r2SCAN+rVV10 run on cubic Ru3IrGa4 (Im-3m, No. 229) (remark: doubtful: it includes the strain energy of another functional's geometry) finished: IrGa–RuGa mixing energy (Pm-3m endmembers as reference) = -37.51 meV per atom